Simulation summary

* vertical GeS/PtSSe heterostructure of monolayers: r2SCAN+rVV10 with HSE06 band edges electron barrier from the lower sheet into the upper 0.712 eV
* TiAl(110)/Ga2AsP(100) [zincblende (110)]: r2SCAN+rVV10 (remark: this method failed a lab check: work of separation) work of separation 1.91 J/m²
* CaAu5/4H-SiC(000-1) Schottky contact: r2SCAN with HSE06 band edges (remark: this method failed its lab check) electron barrier 1.00 eV, hole barrier 2.14 eV
* Fe substituting for Al, Ga or In at the In0.5Al0.5P/In0.5Ga0.5P(001) interface, 1.55×10¹⁴ per cm²: hybrid DFT (HSE06) energy relative to the main interface site (in place of Ga, in the interior of In0.5Ga0.5P) 0.00 eV, energy relative to the main interface site (in place of Ga, in the fourth atomic layer of In0.5Ga0.5P) 0.00 eV, energy relative to the main interface site (in place of Ga, in the second atomic layer of In0.5Ga0.5P) 0.00 eV, energy relative to the main interface site (in place of Al, in the interior of In0.5Al0.5P) 0.05 eV
* Ta-terminated TaN(10−11) (tungsten carbide type)–Ir(001) interface: r2SCAN+rVV10 (remark: this method failed its lab check) work of separation 6.12 J/m², work of adhesion (at most twice the metal's surface energy) 6.12 J/m², contact angle 44 degrees
* Nd2O2Se(01-11) covered by ThRh3(100): r2SCAN+rVV10 with HSE06 band edges (remark: this method failed a lab check: a barrier's change between two metals on one substrate; 4f levels left out) electron barrier 1.13 eV, hole barrier 1.85 eV
* ScNi/4H-SiC(0001) Schottky contact: DFT (r2SCAN) interface energy 1.08 J/m²
* vertical MoSTe/MoSSe heterostructure of monolayers: r2SCAN+rVV10 with HSE06 band edges (remark: this method failed a lab check: barrier for holes) hole barrier from the lower sheet into the upper -0.780 eV
* TiN/GaN(000-1) Schottky contact: r2SCAN with HSE06 band edges (remark: this method failed its lab check) electron barrier 0.09 eV, hole barrier 3.06 eV [measured: TiN on GaN: Schottky barrier for electrons = 0.46 eV (single crystal, (0001) face, 273 K, n-type, sputtered contact film also contains alpha-Ti, current-voltage)]
* Pt substituting for Er at the Er3Si5(11-21)/Si(001) interface, 1.69×10¹⁴ per cm²: hybrid DFT (HSE06) (remark: another sort of site lies lower; an idealized interface; the same calculation in r2SCAN failed its lab check) energy relative to the main interface site (in place of Si, in the third atomic layer of Er3Si5) -0.80 eV, energy relative to the main interface site (in place of Er, in the interface) 0.00 eV, energy relative to the main interface site (in place of Er, in the interior of Er3Si5) 0.48 eV
* MoB/GaAs(001) Schottky contact: r2SCAN with HSE06 band edges (remark: this method failed its lab check) electron barrier 0.67 eV, hole barrier 0.55 eV
* orthorhombic perovskite-structured LaInO3(100)–Mo(110) interface: r2SCAN+rVV10 (remark: this method failed its lab check) work of separation 2.56 J/m², work of adhesion (at most twice the metal's surface energy) 2.56 J/m², contact angle 104 degrees
* TiCu2Al on CdTe(001): DFT (r2SCAN) interface energy 0.98 J/m²
* P42/mnm MgF2(100) on Fm-3m PrN(100): r2SCAN+rVV10 work of separation 0.40 J/m², shortest distance across 2.68 Å, interface dipole 0.09 eV
* LaH2(110)/ZnSiAs2(110): r2SCAN+rVV10 shortest distance across 1.79 Å, interface dipole -2.51 eV
* Sb substituting for Si at the Sc3Si5(11-20)/Si(001) interface, 0.56×10¹⁴ per cm²: DFT (r2SCAN) (remark: the Fermi level reaches a band edge; an idealized interface; this method failed its lab check) shift of the electron barrier (doped less clean) -0.01 eV